Computed values

r2SCAN+rVV10 run on H2S on a clean silicon (100) surface, p(2×2) reconstruction with asymmetric (buckled) dimers, coverage 0.85 per nm², reacted: split into SH (on Si) and H (on Si), 1 S-H bond opened (remark: this method missed its lab check; other products may be lower) finished: reactive adsorption energy from the gas (negative if exothermic) = -2.37 eV
BEEF-vdW + harmonic transition-state theory on rescaled rev-vdW-DF2 geometries and vibrations run on N in-diffusion at Si-terminated TaSi2(10-12), 1.0 N/nm², most stable surface site → most stable subsurface site within the top 2.15 Å (remark: not checked against measurements) finished: log10 of the rate constant in s⁻¹ (200 °C) = -10.7, log10 of the rate constant in s⁻¹ (300 °C) = -6.5, log10 of the rate constant in s⁻¹ (400 °C) = -3.6
rev-vdW-DF2 run on solid Al(C9H19N2)2Cl (C9H19N2 has SMILES CCC(=NC(C)C)[N-]C(C)C), molecular crystal, space group C2/c, Z = 2 in the primitive cell finished: density = 1.149 g/cm³, lattice constant along the unique axis = 7.983 Å
HSE06 hybrid DFT run on hexagonal boron nitride, hafnium atom occupying a boron lattice site finished: distance from the Hf atom to its nearest neighbour, N (charge +1) = 1.93 Å, displacement of the Hf atom from the lattice site (charge +1) = 1.08 Å, distance from the Hf atom to its nearest neighbour, N (charge 0) = 1.96 Å, displacement of the Hf atom from the lattice site (charge 0) = 1.15 Å, distance from the Hf atom to its nearest neighbour, N (charge -1) = 2.00 Å, displacement of the Hf atom from the lattice site (charge -1) = 1.23 Å
r2SCAN+rVV10 run on antipolar orthorhombic (Pbca) HfO2 with Zr on 75% of the cation sites, with the dopants filling adjacent cation planes in turn, normal to the polar phase's a axis, σ = 0, Zr24Hf8O64 supercell finished: mean Bader charge of Zr = 2.69 e, mean Bader charge of Hf = 2.73 e, mean Bader charge of O = -1.35 e
ωB97M-V//ωB97X-D3(BJ) run on gas-phase dissociative ionization e⁻ + AlMe(dmae) → AlMe + dmae⁺ (rearranged) + 2 e⁻, dmae: 2-dimethylaminoethoxo (remark: not checked against measurements) finished: thermochemical threshold energy at 0 K = 8.72 eV
scalar-relativistic r2SCAN run on single gas-phase pair of neutral Be and In atoms, lowest electronic state found, unrestricted calculation finished: expectation value of S² (0.125 Å apart) = 0.76, expectation value of S² (0.15 Å apart) = 0.76, expectation value of S² (0.2 Å apart) = 0.76, expectation value of S² (0.25 Å apart) = 0.76, expectation value of S² (0.3 Å apart) = 0.76, expectation value of S² (0.35 Å apart) = 0.76
ωB97M-V//ωB97X-D3(BJ) run on abstraction SiH2Cl2(g) + O(g) → SiHCl2(g) + OH(g) (remark: this method missed its lab check on activation energies) finished: activation enthalpy at 298 K (from separated reactants, triplet path) = 3.3 kJ/mol
PBEsol at r2SCAN's lattice run on 4H-silicon carbide, defect pair of antisite carbon on the silicon sublattice and a nitrogen atom occupying a carbon lattice site, 4H polytype, charge +1, Cs symmetry, local vibrational mode: the highest of 3 (remark: may lie within the host's longitudinal optical band) finished: harmonic wavenumber = 1020 cm-1
HSE06 on r2SCAN geometries run on amorphous In-Ga-Zn oxide (In:Ga:Zn = 4:2:3), O atom (bonded to 4 In at 2.11 to 2.29 Å), defect-free, quenched sample 5 (remark: such values missed their lab check; a learned potential made the glass) finished: quadrupole coupling C_Q of ¹⁷O = -2.29 MHz
HSE06 ΔSCF run on SiO2/relaxed Si0.25Ge0.75(001), Ge atom (bonded to 1 H at 1.53 Å, 1 Si at 2.34 Å and 2 Ge at 2.46 to 2.48 Å; 0.5 Å into the Si0.25Ge0.75 from the interface) in a stack (remark: atoms' shifts narrowly missed their lab check; one small model of the interface; the alloy is an ordered stand-in) finished: core-level Ge 2p binding-energy shift (relative to the mean line inside the Si0.25Ge0.75) = 0.22 eV
r2SCAN+rVV10 run on monoclinic (P21/c) HfO2 with Y on 12.5% of the cation sites and compensating vacancies on 3.12% of the O sites, with the dopants clustered on neighbouring sites, stress-free, Hf28Y4O62 cell finished: mean static permittivity (at fixed strain) = 16.8, lowest principal static permittivity (at fixed strain) = 14.5, middle principal static permittivity (at fixed strain) = 17.2, highest principal static permittivity (at fixed strain) = 18.8
harmonic transition-state theory on rev-vdW-DF2 run on surface reaction CH3C(C)C(CH3)O_ads → CH3C(C)C(CH2)O_ads + H_ads on single-crystal Ru(0001) (remark: this method missed its lab check on barriers) finished: log10 of the forward rate constant in s⁻¹ (200 °C) = 8.1, log10 of the forward rate constant in s⁻¹ (300 °C) = 8.8, log10 of the forward rate constant in s⁻¹ (400 °C) = 9.4, log10 of the backward rate constant in s⁻¹ (300 °C, per site at unit coverages) = 6.4
HSE06 ΔSCF run on SiO2 on (001) silicon, Si atom (bonded to 2 O at 1.62 to 1.63 Å and 2 Si at 2.40 to 2.43 Å; 1.4 Å from the defect's centre; 0.1 Å into the amorphous SiO2 from the interface) at an O vacancy (charge 0; 1.4 Å into the amorphous SiO2 from the interface) in a stack (remark: atoms' shifts narrowly missed their lab check; one small model of the interface; the frozen core made Si's shifts 12% too large in test molecules) finished: core-level Si 2p binding-energy shift (relative to the same atom without the defect) = -0.41 eV
ωB97M-V//ωB97X-D3(BJ) run on product complex of the gas-phase protolysis Mo(CH2CHCH2)Cp(CO)2 + HI → Mo(CH2CHCH2)I(CO)2 + CpH, spin singlet (remark: not checked against measurements) finished: enthalpy at 298 K relative to the separated reactants = 14.2 kJ/mol
RPBE//rev-vdW-DF2 run on reaction SiH4* + Cl* → SiH3* + HCl* on Co/Si-terminated CoSi(100) precovered with 8.5 Cl per nm², surface cell area 1.17 nm² (remark: the surface itself rearranges; the barrier may be too high, as the path starts above the reactants' lowest state; the layer rearranges into a higher form than its reference, and a lower one may exist) finished: reverse activation barrier from the separately adsorbed products = 2.82 eV